RPBE//rev-vdW-DF2 predicts that Cl-precovered Rh(211) (3.7 Cl per nm²) with adsorbed RhCl2 (lateral cell area: 1.07 nm²) (remark: the same calculation in rev-vdW-DF2 missed its lab check on clean surfaces) has a reaction energy of formation from solid rhodium, gaseous HCl and gaseous H$_{2}$ of -0.74 eV and a change in adsorbate binding energy from the clean surface (positive = weakened, negative = strengthened) of 0.72 eV.